{"formula": "free-standing ZrO2 slab (parent phase: polar orthorhombic Pca21, orientation: (101), cation layers: 12)", "case": "[001] polar axis, 1×2 in-plane supercell, 1 extra O²⁻ on the positive surface and 1 missing from the negative surface per 74 Å²", "xc": "r2SCAN+rVV10", "remark": "not checked against measurements", "average bond length of 2-fold coordinated O at the positive polar surface [angstrom]": 2.01, "average q_Bader of O bound to 2 cations (P+ face) [e]": -1.26, "average bond length of 3-fold coordinated O at the positive polar surface [angstrom]": 2.14, "average q_Bader of O bound to 3 cations (P+ face) [e]": -1.33}
{"formula": "a free-standing (011) film of 8 cation layers cut from polar orthorhombic (Pca21) Hf0.5Zr0.5O2", "case": "polar axis c, Hf and Zr in alternate planes, with 1 × (OH⁻ added on the positive face and H⁺ added on the negative face) per 37 Å² cell", "xc": "r2SCAN+rVV10", "remark": "not checked against measurements", "mean d(M–O_2c) at the P⁻ surface [angstrom]": 2.06, "mean atoms-in-molecules (AIM) charge per O atom bonded to 2 cations at the negative (P−) polar face [e]": -1.31, "mean d(M–O_3c) at the P⁻ surface [angstrom]": 2.12, "mean atoms-in-molecules (AIM) charge per O atom bonded to 3 cations at the negative (P−) polar face [e]": -1.31, "average cation–OH bond length for 2-fold coordinated OH on the negative polar surface [angstrom]": 2.21, "average Bader charge q_B of OH bridging 2 cations on the negatively polarised face [e]": -0.72}
{"formula": "free-standing HfO2 slab (parent phase: polar orthorhombic Pca21, orientation: (010), cation layers: 4)", "case": "polarization axis c, lattice free to relax in plane, areas based on the as-cleaved geometry, adsorbate-free", "xc": "r2SCAN+rVV10", "remark": "not checked against measurements", "average bond length of 2-fold coordinated surface O [angstrom]": 1.97, "mean QTAIM charge of surface O with 2 nearest-neighbour cations [e]": -1.23, "average bond length of 4-fold coordinated surface O [angstrom]": 2.21, "mean QTAIM charge of surface O with 4 nearest-neighbour cations [e]": -1.37}
{"formula": "free-standing TiO2 in the rutile structure (P42/mnm, (001) slab, thickness = 9 cation layers)", "case": "pristine surface", "xc": "r2SCAN+rVV10", "remark": "not checked against measurements", "average bond length of 2-fold coordinated surface O [angstrom]": 1.87, "mean QTAIM charge of surface O with 2 nearest-neighbour cations [e]": -1.14}
{"formula": "unsupported ultrathin film of alpha-phase Al2O3 (corundum, R-3c) consisting of 12 cation layers parallel to (10-10)", "case": "reference cell for hkl: 4.8 × 4.8 × 13.0 Å, adsorbate loading per face: 2 H2O per 62 Å²", "xc": "r2SCAN+rVV10", "remark": "not checked against measurements", "average bond length of 2-fold coordinated surface O [angstrom]": 1.74, "mean QTAIM charge of surface O with 2 nearest-neighbour cations [e]": -1.64, "average bond length of 3-fold coordinated surface O [angstrom]": 1.86, "mean QTAIM charge of surface O with 3 nearest-neighbour cations [e]": -1.64, "mean surface M–(μ_2-OH) distance [angstrom]": 1.87, "average q_Bader of surface OH bound to 2 cations [e]": -0.85}